At the r2SCAN+rVV10 level, a single Rh atom adsorbed at the B step edge (triangular microfacet) of Ag(111) (remark: the adatom is metastable, as it's lower once it enters or rearranges the surface) shows an energy at the step's foot relative to the terrace of -0.921 eV.